Calculated properties

hybrid DFT (HSE06) predicts that Zn4S3Se (No. 38) has a calculated Eg^dir of 2.833 eV.
DFT (PBEsol) gives BSi2P (No. 122) a volume of 15.1 Å³/atom.
DFT (PBEsol) predicts that La3AlO (No. 221) has an enthalpy of formation of -1.38 eV/atom.
DFT (r2SCAN) predicts that LaAlF6 (No. 148) has an enthalpy of formation of -4.10 eV/atom.